Bi atom inserted into amorphous Ta4N5, optimized from starting points in the largest free-volume pockets, avg. over sites by RPBE on r2SCAN geometries (remark: the same calculation in r2SCAN missed its lab check; a learned potential made the glass; an estimate, as the glass settled further at some sites; single hops understate the barrier to diffusion) -> solution energy at the easiest hop's saddle (against bulk Bi) 5.37 eV
an extra K atom in amorphous W2C, relaxed from the largest voids, mean over sites by RPBE on r2SCAN geometries (remark: the same calculation in r2SCAN missed its lab check; a learned potential made the glass; an estimate, as the glass settled further at some sites; other atoms move most in some hops; single hops understate the barrier to diffusion) -> solution energy at the easiest hop's saddle (against bulk K) 8.87 eV
an extra Si atom in amorphous Ta36Si14N50, relaxed from the largest voids, mean over sites by PBEsol on r2SCAN geometries (remark: the same calculation in r2SCAN missed its lab check; a learned potential made the glass; some hops don't start from their lowest state; the glass settled further at some sites; an estimate, as the glass settled further at some sites; single hops understate the barrier to diffusion) -> solution energy at the easiest hop's saddle (against bulk Si) 1.40 eV
Li atom inserted into amorphous Ir45Ta55, optimized from starting points in the largest free-volume pockets, avg. over sites by RPBE on r2SCAN geometries (remark: not checked against measurements; a learned potential made the glass; some hops end in hardly any well) -> solution energy at the easiest hop's saddle (against bulk Li) 1.65 eV
Pd atom inserted into amorphous Ti42Si8N50, optimized from starting points in the largest free-volume pockets, avg. over sites by r2SCAN meta-GGA (remark: this method missed its lab check; a learned potential made the glass; an estimate, as the glass settled further at some sites; the glass settled further at some sites; single hops understate the barrier to diffusion) -> solution energy at the easiest hop's saddle (against bulk Pd) 1.43 eV
Rh atom inserted into amorphous Ta2N, optimized from starting points in the largest free-volume pockets, avg. over sites by RPBE on r2SCAN geometries (remark: the same calculation in r2SCAN missed its lab check; a learned potential made the glass; other atoms move most in some hops; an estimate, as the glass settled further at some sites; single hops understate the barrier to diffusion) -> solution energy at the easiest hop's saddle (against bulk Rh) 1.05 eV